Simulation summary

Y$_{6}$Se$_{2}$S$_{3}$ (space group P$\bar{1}$); LDA; density of states within about 0.4 eV of the Fermi energy: 0.601 states/eV per atom